DFT results

Ni2SbP (Pmmn) / r2SCAN+rVV10 / average volume per atom: 14.5 Å3/atom
IrBi4O9 (P1) / r²SCAN / average volume per atom: 14.8 Å3/atom
MoFeSrO4 (Pmc21) / r2SCAN+U / average volume per atom: 12.1 Å3/atom
HfInPSe6 (P21/m), spin polarisation off / r2SCAN+rVV10 / average volume per atom: 26.9 Å3/atom
PbMnZrO5 (P3) / r2SCAN+U+rVV10 / average volume per atom: 12.7 Å3/atom
Ti2Tl2O7 (Fd-3m) / HSE06 / average volume per atom: 11.6 Å3/atom
Sr4O3 (Pmmm) / r²SCAN / average volume per atom: 21.9 Å3/atom
Fe4Co (I4/mmm) / r²SCAN / average volume per atom: 11.5 Å3/atom
ScHfC2N5 (C2) / HSE06+D3 / average volume per atom: 12.0 Å3/atom
Ca3Ti2VN6 (P21/m), no spin / r²SCAN / average volume per atom: 13.0 Å3/atom
Ta3Sb4 (C2/m) / r2SCAN+rVV10 / average volume per atom: 21.4 Å3/atom
Zn2MnHf (R3m) / r²SCAN / average volume per atom: 15.8 Å3/atom